First-principles data

Task: estimate the HSE06 result for Zn3O(SO4)2 (Cmcm).
Answer: magnetic moment per atom 0.00 μB/atom